Relaxed structures from a DFT study of Li on Ga's site next to Sn on Ga's site in GaN (P63mc)

They can include metastable forms, forms that only their symmetry keeps from distorting, and reference structures, such as a clean host or a free molecule. Many lattices were held, and may come from another functional. Learned potentials proposed many of the starting structures, and made any amorphous part.

A supercell with the defect (34 Ga, 1 Li, 36 N and 1 Sn atoms, charge -1), relaxed in r2SCAN:
72
Lattice="-7.9599 2.7574 5.1846 7.9599 -2.7574 5.1846 4.7759 8.2721 5.1846" pbc="T T T"
N -0.002 1.845 1.956
Ga -1.588 0.929 2.589
Ga 1.595 0.95 2.618
N 6.37 -1.837 4.546
N -1.575 0.913 4.532
N 4.781 0.919 4.531
N -3.177 3.675 4.549
N 0.001 3.682 4.537
N 3.168 3.67 4.535
N 1.595 0.92 4.552
Ga 4.782 -0.91 5.18
Ga -3.129 1.844 5.193
Ga 0.011 1.842 5.229
Ga 3.184 1.829 5.229
Ga 6.358 1.841 5.188
Ga -1.586 4.594 5.189
Ga 1.585 4.586 5.189
Ga 4.745 4.558 5.197
Ga 3.135 7.364 5.184
N 4.791 -0.918 7.129
N -3.206 1.832 7.138
N 6.384 1.838 7.138
N -0.074 1.885 7.112
N 3.261 1.876 7.112
N -4.769 4.595 7.141
N -1.597 4.619 7.137
N 1.598 4.593 7.136
N 4.779 4.618 7.14
N 7.954 4.594 7.137
N 0.016 7.327 7.135
N 3.185 7.355 7.134
N 6.364 7.349 7.201
Li 1.592 0.961 7.721
Ga 0.002 9.191 7.714
Ga -1.558 0.94 7.765
Ga 4.748 0.935 7.765
Ga 7.96 0.923 7.779
Ga -0.001 3.649 7.761
Ga 3.179 3.635 7.764
Ga -3.175 3.679 7.771
Ga 6.356 3.671 7.772
Ga 9.551 3.672 7.773
Ga -4.779 6.426 7.777
Ga -1.597 6.443 7.771
Ga 1.597 6.417 7.774
Ga 4.756 6.429 7.809
Ga 7.975 6.423 7.808
N -0.009 3.708 9.725
N 3.195 3.699 9.724
N 6.362 3.679 9.725
N 9.533 3.672 9.724
N -1.601 6.448 9.731
N 1.602 6.426 9.727
N 4.777 6.443 9.744
N 7.961 6.434 9.745
N -3.27 9.146 9.695
N 0.084 9.144 9.695
N 1.595 1.043 9.752
Sn -1.592 10.158 10.303
Ga -0.003 1.875 10.356
Ga 3.195 1.867 10.358
Ga 1.596 4.587 10.363
Ga 4.776 4.602 10.37
Ga 7.947 4.593 10.373
Ga 0.014 7.316 10.372
Ga 3.184 7.36 10.371
Ga 6.369 7.369 10.434
N 1.595 4.594 12.316
N 4.759 4.578 12.317
N 6.369 7.277 12.341
N 3.165 7.356 12.318
Ga 4.775 6.435 12.899

A supercell with the defect (34 Ga, 1 Li, 36 N and 1 Sn atoms, charge -1), relaxed in HSE06:
72
Lattice="-7.9599 2.7574 5.1846 7.9599 -2.7574 5.1846 4.7759 8.2721 5.1846" pbc="T T T"
N -0.003 1.845 1.958
Ga -1.589 0.929 2.589
Ga 1.594 0.951 2.617
N 6.37 -1.838 4.546
N -1.578 0.913 4.532
N 4.782 0.918 4.532
N -3.177 3.675 4.549
N 0.001 3.684 4.537
N 3.169 3.672 4.536
N 1.595 0.92 4.552
Ga 4.782 -0.91 5.179
Ga -3.131 1.845 5.192
Ga 0.01 1.842 5.228
Ga 3.184 1.83 5.228
Ga 6.359 1.84 5.187
Ga -1.587 4.594 5.188
Ga 1.586 4.586 5.188
Ga 4.746 4.558 5.197
Ga 3.136 7.364 5.183
N 4.79 -0.918 7.129
N -3.208 1.833 7.138
N 6.386 1.839 7.138
N -0.081 1.889 7.109
N 3.268 1.881 7.109
N -4.77 4.596 7.144
N -1.599 4.62 7.137
N 1.598 4.594 7.137
N 4.781 4.619 7.14
N 7.955 4.594 7.137
N 0.016 7.326 7.136
N 3.185 7.355 7.135
N 6.364 7.348 7.199
Li 1.593 0.959 7.722
Ga 0.001 9.191 7.712
Ga -1.558 0.941 7.763
Ga 4.749 0.936 7.763
Ga 7.96 0.924 7.779
Ga -0.002 3.65 7.76
Ga 3.18 3.636 7.762
Ga -3.176 3.679 7.771
Ga 6.357 3.671 7.772
Ga 9.552 3.672 7.772
Ga -4.779 6.427 7.777
Ga -1.597 6.442 7.77
Ga 1.597 6.417 7.773
Ga 4.756 6.428 7.808
Ga 7.975 6.423 7.807
N -0.008 3.707 9.727
N 3.194 3.698 9.725
N 6.362 3.68 9.725
N 9.534 3.673 9.725
N -1.6 6.448 9.732
N 1.601 6.427 9.728
N 4.776 6.442 9.743
N 7.962 6.433 9.743
N -3.264 9.15 9.699
N 0.078 9.147 9.699
N 1.594 1.035 9.766
Sn -1.592 10.156 10.308
Ga -0.003 1.874 10.356
Ga 3.194 1.866 10.358
Ga 1.596 4.588 10.362
Ga 4.775 4.601 10.369
Ga 7.948 4.592 10.372
Ga 0.014 7.316 10.372
Ga 3.184 7.36 10.37
Ga 6.369 7.368 10.432
N 1.595 4.594 12.317
N 4.759 4.578 12.318
N 6.369 7.269 12.336
N 3.166 7.356 12.318
Ga 4.777 6.435 12.898

A supercell with the defect (34 Ga, 1 Li, 36 N and 1 Sn atoms, charge -1), relaxed in PBEsol:
72
Lattice="-7.9599 2.7574 5.1846 7.9599 -2.7574 5.1846 4.7759 8.2721 5.1846" pbc="T T T"
N -0.003 1.846 1.958
Ga -1.589 0.929 2.59
Ga 1.595 0.951 2.619
N 6.37 -1.837 4.545
N -1.576 0.913 4.532
N 4.782 0.918 4.531
N -3.177 3.675 4.548
N 0.001 3.683 4.537
N 3.169 3.67 4.536
N 1.595 0.92 4.554
Ga 4.782 -0.91 5.18
Ga -3.13 1.845 5.194
Ga 0.009 1.843 5.229
Ga 3.185 1.83 5.229
Ga 6.358 1.84 5.188
Ga -1.587 4.594 5.19
Ga 1.586 4.586 5.19
Ga 4.745 4.558 5.199
Ga 3.134 7.365 5.184
N 4.79 -0.917 7.128
N -3.207 1.833 7.139
N 6.386 1.838 7.138
N -0.076 1.886 7.112
N 3.263 1.876 7.111
N -4.769 4.595 7.143
N -1.598 4.619 7.137
N 1.598 4.592 7.137
N 4.779 4.618 7.141
N 7.955 4.594 7.137
N 0.016 7.325 7.135
N 3.184 7.355 7.134
N 6.364 7.35 7.206
Li 1.594 0.959 7.718
Ga 0.002 9.19 7.712
Ga -1.558 0.941 7.764
Ga 4.75 0.936 7.765
Ga 7.961 0.924 7.78
Ga -0.001 3.65 7.761
Ga 3.181 3.634 7.764
Ga -3.175 3.679 7.771
Ga 6.357 3.671 7.773
Ga 9.553 3.672 7.772
Ga -4.778 6.427 7.778
Ga -1.597 6.443 7.771
Ga 1.597 6.415 7.774
Ga 4.755 6.428 7.808
Ga 7.975 6.423 7.808
N 1.594 1.048 9.747
N -0.009 3.707 9.725
N 3.195 3.698 9.724
N 6.362 3.679 9.724
N 9.533 3.672 9.724
N -1.601 6.448 9.731
N 1.601 6.425 9.727
N 4.776 6.443 9.743
N 7.962 6.434 9.744
N -3.273 9.145 9.693
N 0.087 9.142 9.693
Sn -1.593 10.159 10.303
Ga -0.004 1.874 10.358
Ga 3.195 1.867 10.36
Ga 1.596 4.587 10.363
Ga 4.775 4.602 10.37
Ga 7.947 4.592 10.372
Ga 0.013 7.315 10.373
Ga 3.183 7.36 10.37
Ga 6.369 7.368 10.433
N 1.595 4.594 12.316
N 4.758 4.577 12.316
N 6.369 7.275 12.339
N 3.166 7.357 12.317
Ga 4.777 6.435 12.898

A supercell with the defect (34 Ga, 1 Li, 36 N and 1 Sn atoms, charge -1), relaxed in RPBE:
72
Lattice="-7.9599 2.7574 5.1846 7.9599 -2.7574 5.1846 4.7759 8.2721 5.1846" pbc="T T T"
N -0.001 1.844 1.953
Ga -1.587 0.929 2.589
Ga 1.595 0.95 2.617
N 6.371 -1.837 4.545
N -1.572 0.914 4.532
N 4.779 0.92 4.531
N -3.178 3.675 4.548
N 0.001 3.68 4.537
N 3.168 3.668 4.536
N 1.596 0.92 4.551
Ga 4.782 -0.91 5.179
Ga -3.128 1.845 5.194
Ga 0.014 1.841 5.234
Ga 3.181 1.828 5.233
Ga 6.356 1.841 5.188
Ga -1.587 4.593 5.189
Ga 1.585 4.586 5.19
Ga 4.745 4.557 5.199
Ga 3.134 7.365 5.185
N 4.791 -0.917 7.128
N -3.203 1.831 7.14
N 6.381 1.837 7.138
N -0.052 1.872 7.122
N 3.24 1.863 7.12
N -4.769 4.594 7.138
N -1.595 4.617 7.138
N 1.597 4.593 7.137
N 4.777 4.616 7.142
N 7.953 4.594 7.139
N 0.015 7.329 7.136
N 3.185 7.356 7.135
N 6.365 7.35 7.198
Li 1.594 0.957 7.72
Ga 0.001 9.195 7.712
Ga -1.552 0.94 7.764
Ga 4.743 0.935 7.765
Ga 7.959 0.922 7.779
Ga 0.002 3.644 7.761
Ga 3.177 3.63 7.763
Ga -3.175 3.679 7.77
Ga 6.355 3.67 7.773
Ga 9.552 3.672 7.773
Ga -4.778 6.426 7.777
Ga -1.596 6.443 7.771
Ga 1.597 6.417 7.774
Ga 4.757 6.428 7.808
Ga 7.975 6.424 7.807
N 1.594 1.049 9.721
N -0.01 3.709 9.725
N 3.195 3.7 9.724
N 6.362 3.678 9.725
N 9.532 3.672 9.725
N -1.601 6.448 9.731
N 1.601 6.426 9.727
N 4.78 6.445 9.745
N 7.959 6.436 9.746
N -3.272 9.145 9.694
N 0.088 9.143 9.694
Sn -1.592 10.164 10.295
Ga -0.002 1.873 10.353
Ga 3.193 1.866 10.355
Ga 1.596 4.587 10.363
Ga 4.776 4.603 10.37
Ga 7.946 4.593 10.372
Ga 0.012 7.316 10.374
Ga 3.184 7.36 10.37
Ga 6.369 7.373 10.441
N 1.594 4.593 12.317
N 4.76 4.579 12.317
N 3.166 7.357 12.318
N 6.369 7.303 12.353
Ga 4.779 6.439 12.898
